ordered In0.25Al0.75As (#215) was studied in r2SCAN, where its average volume per atom equals 24.1 Å³ per atom.